DFT results

## Mg<sub>3</sub>CdTe<sub>4</sub> in P-43m, Cr<sub>Cd</sub>, an ordered alloy
DFT-HSE06 results
minimum Cr–Te interatomic distance in charge state 0: 2.75 angstrom
Δr(Cr) from the lattice site, q = 0: 0.02 angstrom
minimum Cr–Te interatomic distance in charge state -1: 2.79 angstrom
Δr(Cr) from the lattice site, q = -1: 0.03 angstrom

## BiSbTe<sub>3</sub> in P2/m, Cr<sub>Sb</sub>, an ordered alloy
r2SCAN+rVV10 results
minimum Cr–Te interatomic distance in charge state 0: 2.80 angstrom
Δr(Cr) from the lattice site, q = 0: 0.24 angstrom
minimum Cr–Te interatomic distance in charge state -1: 2.84 angstrom
Δr(Cr) from the lattice site, q = -1: 0.18 angstrom